HSE06 predicts that the manganese rhodium phosphide MnRhP (Pnma) has a density of states within about 0.4 eV of the Fermi level of 0.267 states/eV per atom, a spin polarisation near the Fermi level of -5.28 % and a largest spin moment on one atom of 3.827 μB.
r²SCAN predicts that a neutral La antisite on the Pd site in lanthanum palladium oxide LaPd₂O₄ (I4₁/a) (28-atom host supercell) has a density of states within about 0.4 eV of the Fermi level of 0.528 states/eV per atom.
TM gives S on the P site (next to 4 Nb, 4 P and 1 Ta) in TaNbSi₂P₂ (P4mm) (1/16 substitution) a density of states within about 0.4 eV of the Fermi level of 0.241 states/eV per atom.
GGA-PBEsol predicts that intermetallic Nb₈ReWMo₂ (C2/m) has a density of states within about 0.4 eV of the Fermi level of 0.778 states/eV per atom and an energy of mixing from Nb4WMo and Nb4ReMo in the Cmmm structure of -1.480 meV/atom.
optPBE-vdW predicts that Li on the Au site in intermetallic Sc₅Co₂Au (Fmmm) (1/4 substitution) has a density of states within about 0.4 eV of the Fermi level of 1.067 states/eV per atom.
MS-B86bl gives Hf on the Zr site (next to 3 Mg, 3 Sc and 6 Zr) in intermetallic Mg₃ScZr₂ (C2/m) (1/12 substitution) a density of states within about 0.4 eV of the Fermi level of 0.895 states/eV per atom.
LDA gives intermetallic Co₂Ni₃Al₃ (Amm2) a density of states within about 0.4 eV of the Fermi level of 0.776 states/eV per atom, a spin polarisation near the Fermi level of -31.62 % and a largest spin moment on one atom of 0.673 μB.
HSE06 gives a neutral Ti antisite on the Y site in intermetallic Mg₆YTi (P4/mmm) (32-atom host supercell) a density of states within about 0.4 eV of the Fermi level of 0.449 states/eV per atom, a spin polarisation near the Fermi level of -16.94 %, a net spin moment of the cell of 11.2 μB and a largest spin moment on one atom of 1.852 μB.
LAK predicts that S substituting for N (next to 4 Al, 1 Mo and 1 Zr) in ZrAlMoN3 (I4mm) (6.67% S) has a density of states within about 0.4 eV of the Fermi level of 0.353 states/eV per atom.
LDA gives a neutral Ti vacancy (next to 1 Ge and 4 Si) in Ti2V2GeSi (P4mm) (24-atom cell) a density of states within about 0.4 eV of the Fermi level of 0.752 states/eV per atom.
HSE06 gives Ga on the Nb site in α-NbPd₃ (1/9 substitution) a density of states within about 0.4 eV of the Fermi level of 0.338 states/eV per atom.
GGA-PBEsol gives the tungsten molybdenum oxide WMo₂O₆ (P4₂/mnm) a density of states within about 0.4 eV of the Fermi level of 0.354 states/eV per atom.
LDA predicts that TaRh3 (R-3m) has a density of states within about 0.4 eV of the Fermi level of 0.581 states/eV per atom.
HSE12s predicts that intermetallic MoPt₆Pd (P4/mmm) has a density of states within about 0.4 eV of the Fermi level of 0.736 states/eV per atom.
r²SCAN gives W on the Nb site in titanium niobium silicide TiNbSi₄ (C2/m) (16.7% W-doped) a density of states within about 0.4 eV of the Fermi level of 0.392 states/eV per atom.
r2SCAN+D3(BJ) predicts that P on the Te site (site 2 of 2) in yttrium tin telluride Y₃SnTe₂ (C2/c) (1/12 substitution) has a density of states within about 0.4 eV of the Fermi level of 0.283 states/eV per atom.
GGA-PBEsol gives intermetallic NiCu₃Al₆ (P3m1) a density of states within about 0.4 eV of the Fermi level of 0.248 states/eV per atom.
r²SCAN predicts that CoIrPt4Al8 (C2/m) has a density of states within about 0.4 eV of the Fermi level of 0.173 states/eV per atom and an energy of mixing from CoPt2Al4 and IrPt2Al4 in the R-3m structure of 3.507 meV/atom.
r²SCAN predicts that Sb substituting for Sn in CuSn2 (Fm-3m) (1 in 16) (remark: doubtful) has a density of states within about 0.4 eV of the Fermi level of 0.450 states/eV per atom.
r²SCAN gives Fe on the Ru site in intermetallic Ta₆VRu (I4/mmm) (1/4 substitution) a density of states within about 0.4 eV of the Fermi level of 0.955 states/eV per atom.
GGA-PBEsol gives a neutral Rh-site vacancy in intermetallic Sr₂LaRh (Cm) (36-atom host supercell) (remark: doubtful: it relaxed to a cell whose proportions differ from the given one's by over 8%) a density of states within about 0.4 eV of the Fermi level of 0.916 states/eV per atom.
HSE06 gives Pd on the Fe site (12-fold site) in ε-Fe₅Al₈ (1/10 substitution) a density of states within about 0.4 eV of the Fermi level of 0.315 states/eV per atom, a spin polarisation near the Fermi level of -15.67 %, a net spin moment of the cell of 20.47 μB and a largest spin moment on one atom of 2.959 μB.
GGA-PBEsol gives Hf substituting for Ti (site 2 of 3) in Ti5MoCo4 (P4/mmm) (1 in 20) a density of states within about 0.4 eV of the Fermi level of 1.055 states/eV per atom.
OFR2 gives C11b MoGe₂ a density of states within about 0.4 eV of the Fermi level of 0.240 states/eV per atom.
mBEEF gives Sr2Ni4AlGe3 (P-4m2) a density of states within about 0.4 eV of the Fermi level of 0.649 states/eV per atom.
GGA-PBEsol gives a neutral Ge vacancy (site 1 of 3) in Ca2NbPt3Ge4 (P-4m2) (30-atom cell) a density of states within about 0.4 eV of the Fermi level of 0.475 states/eV per atom.
HSEsol predicts that the zirconium tantalum niobium nitride Zr₄TaNb₃N₈ (Amm2) has a density of states within about 0.4 eV of the Fermi level of 0.324 states/eV per atom.
r2SCAN+SOC gives a neutral Ir-site vacancy in intermetallic Sr₂IrZn (R3m) (28-atom host supercell) a density of states within about 0.4 eV of the Fermi level of 0.592 states/eV per atom.
rMS-RPBEl gives intermetallic Sr₂Pt₄GaAl₃ (P4̄m2) a density of states within about 0.4 eV of the Fermi level of 0.461 states/eV per atom.
HSE06 predicts that intermetallic U₂RuGa₈ (P4/mmm) (remark: not the ground state) has a density of states within about 0.4 eV of the Fermi level of 0.322 states/eV per atom, a spin polarisation near the Fermi level of -1.82 % and a largest spin moment on one atom of 2.253 μB.
r²SCAN gives a neutral N interstitial in Au6Si (P4/mmm) (28-atom cell) a density of states within about 0.4 eV of the Fermi level of 0.290 states/eV per atom.
r²SCAN gives Cd on the Ag site (site 3 of 3) in intermetallic CaAg₆Al₆ (C2/m) (1/12 substitution) a density of states within about 0.4 eV of the Fermi level of 0.270 states/eV per atom.